crystal, symmetry, case, theory, enthalpy of formation [eV atom⁻¹]
In₃ZnAsSe₄, P1, "P1 chemical order, 44% hetero-pairs", r²SCAN, -0.66